Task: estimate the RPBE result for titanium substituted for aluminum at the coincidence-site-lattice (CSL) interface of NiAl(110) and Ru(0001) (one solute atom per 0.93 nm², matched at 8:15 surface cells, rotated by 30°, Ru strained by -0.2% and -2.2%) (remark: not checked against measurements; an idealized interface, with no sites tried inside the Ru).
Answer: segregation energy from a substitutional site in bulk NiAl (negative if bound) (most stable site) -0.31 eV

Q: What does DFT-PBEsol give for substitutional Cu on Ni sites at the NiAl(110)/TaN(0001) interface (WC-type TaN, Ta-terminated) (one solute atom per 1.51 nm², matched at 13:20 surface cells, rotated by 16.1°, TaN strained by 1.5% and -0.6%) (remark: not checked against measurements; an idealized interface, with no sites tried inside the TaN)?
A: The segregation energy from a substitutional site in bulk NiAl (negative if bound) (most stable site) is -0.20 eV.

Task: estimate the DFT-r2SCAN result for Cu substituting for Al at the Σ5 (210)[001] symmetric tilt grain boundary in NiAl with the CsCl structure (substituting for Al 1.9 Å from the boundary plane, one solute atom per 0.73 nm²) (remark: not checked against measurements).
Answer: segregation energy from a substitutional site in bulk NiAl (negative if bound) -0.05 eV